crystal; system; theory; remark; result
amorphous HfO2 with 6.7 OH per 100 Å² of surface; "reaction [C6H6N]* + HfCp(OMe)3 → OMe* + [C6H6N]Hf(C5H5)(OMe)2 (HfCp(OMe)3 = (cyclopentadienyl)trimethoxohafnium) at a full inhibitor layer of aniline (bound by aniline + OH* → C6H6N* + H2O; 4.2 per nm²), supercell area 1.19 nm², p_gas = 10 Pa"; transition-state theory on optB88-vdW//r2SCAN+rVV10; "not checked against measurements; one patch of a glass that a learned potential made; with estimated vibrations"; "log10 of the net turnover frequency in s⁻¹ at 150 °C, neglecting competing reactions -16.8; log10 of the net turnover frequency in s⁻¹ at 250 °C, neglecting competing reactions -14.9; log10 of the net turnover frequency in s⁻¹ at 350 °C, neglecting competing reactions -13.6"
O-terminated TiN(111) with 1 ML O on the sites of the next N layer and H on 1/3 of the O atoms; "reaction Ru(PhEt)(Et-chd) → Ru(PhEt)* + Et-chd (with further changes of bonds; Ru(PhEt)(Et-chd) = (1-ethyl-1,4-cyclohexadiene)(ethylbenzene)ruthenium), 0.93 nm² supercell"; rev-vdW-DF2//r2SCAN+rVV10; "r2SCAN+rVV10 missed its lab check on barriers; crowded by its periodic images; from a constrained structure, not a true saddle"; activation barrier relative to the adsorbed state 1.33 eV